DFT results

According to GW (G₀W₀@HSE06), HgSb2SeSCl2 (Cm) (+2% biaxial strain in the (100) plane, other dimensions held) has a calculated band gap of 2.43 eV.